First-principles data

ordered Hf₀.₅Zr₀.₅O₂ (Pc, no. 7), Y_Zr-V_O complex, at an O site coordinated by 1 Hf and 2 Zr (mean distance 2.11 Å), magnetic moment 1 μB in charge state 0 and 0 μB in charge state -1, metastable configuration in charge state -1
functional: HISS + one-dimensional multiphonon theory with HSE06 coupling
remark: the pair isn't bound at some charges; such values missed their lab check badly, and real capture can be far faster
electron capture cross-section σn at 300 K via direct multiphonon emission, defect charge q = 0 before capture: 8.4e-16 cm²

GaN, Sc_Ga-Nᵢ complex, total magnetization (μB): 1 for q = 0, 0 for q = -1
functional: DD-r2SCAN + one-dimensional multiphonon theory with HSE06 coupling
remark: other routes probably dominate; depends on where the coupling is taken; such values missed their lab check badly, and real capture can be far faster
hole capture cross-section σp at 300 K via direct multiphonon emission, defect charge q = -1 before capture: 1.4e-22 cm²